Calculated properties

Compound  Space group  Case  Functional  Remark  Result
diamond cubic elemental silicon  -  complex formed by a Ni interstitial and a substitutional N dopant, ground-state configuration in each charge state  hybrid DFT (HSE06)  -  lowest of the three principal elastic dipole components, charge +1, Fermi level pinned to the VBM (positive = lattice dilation) -12.6 eV; elastic dipole tensor, middle principal component, q = +1, EF at VBM, positive if the defect expands the lattice -11.7 eV; largest principal value of the elastic dipole tensor in charge state +1 with the Fermi level at the VBM (positive for lattice expansion) 2.0 eV
RuAl (ruthenium monoaluminide)  Pm-3m  S diffusing interstitially, p(H2S) = p(H2) = 1 bar, assuming a dilute solution and no compound formation  r2SCAN + harmonic transition-state theory  not checked against measurements  log₁₀[Φ/(atoms m⁻¹ s⁻¹)] at 100 °C -35.4; log₁₀[Φ/(atoms m⁻¹ s⁻¹)] at 400 °C -10.6; log₁₀[Φ/(atoms m⁻¹ s⁻¹)] at 800 °C 1.0
(0001) face of ruthenium with 25% of its hcp hollows filled by oxygen in a 2×2 superstructure  -  Si atom (in C6H14NSi; bonded to N, and to O and 2 Ru of the surface) of reacted SiH3(NiPr2) (split into C6H14NSi (on O and Ru) and 3 × H (on Ru)), adsorbed at an areal density of 0.99/nm²  PBEsol ΔSCF on r2SCAN+rVV10 geometries  its lab check passed, but had no case like this; other products may be lower  binding energy Eb of the silicon 2p3/2 level with respect to the Fermi energy after calibration to one experimental line 100.02 eV
clean TiN(100) surface  -  ordered monolayer of the carboxylic acid C7H6O2 (R-COOH → RCOO* + ½ H2, R = phenyl), coverage 3.2 molecules nm⁻², 2 per surface cell  rev-vdW-DF2  not checked against measurements  reaction energy per molecule relative to the uncoated surface and gas-phase molecules (negative = favorable) -2.51 eV; reaction energy per unit area relative to the uncoated surface and gas-phase molecules (negative = favorable) -8.0 eV/nm²; work function Φ of the uncoated substrate 3.18 eV
an adlayer of atomic I on Ir(111)  -  1.03 nm² cell  r2SCAN+rVV10//rev-vdW-DF2  -  average formation energy per adsorbed species at 6.8 per square nanometre, relative to I2 in the gas phase -1.90 eV; average formation energy per adsorbed species at 7.8 per square nanometre, relative to I2 in the gas phase -1.72 eV; average formation energy per adsorbed species at 8.7 per square nanometre, relative to I2 in the gas phase -1.43 eV
gaseous Cu(dmap)2  -  dmap: 1-dimethylamino-2-propoxide  PBE0-D3(BJ)  -  d(Cu-N), central atom to ligand 2.059 angstrom; d(Cu-O), central atom to ligand 1.862 angstrom; q_IAO(Cu) of the central atom 1.18 e; Bader charge of the central Cu atom 1.10 e
the aqueous cleavage of the In-O bond of In(OH)2(H2O)-OIn(OH)2(H2O) (a cluster model of In2O3) by HF2⁻  -  3 further explicit waters, etchant at 1 mol/L, a path on which the metal first binds the new group  LC-ωPBE-D3(BJ)/SMD//B3LYP-D4  this method missed its lab check; the change with temperature is unreliable; the metal has fewer neighbors than in many solids, so may react far more easily than its film; the metal may hold too few waters; ωB97M-V's barriers on metals are below measured ones; forms with a further bridge, which can be much lower, were left out  log10 of the Eyring rate constant per bond (s⁻¹) at 80 °C and 1 M etchant 8.4
gas-phase reaction Ti(NMe2)4(AsH3) → Ti(NMe2)4 + AsH3  -  -  ωB97M(2)//PBE0-D3(BJ)  not checked against measurements; a ligand is only loosely held  BDE_298 11.4 kJ/mol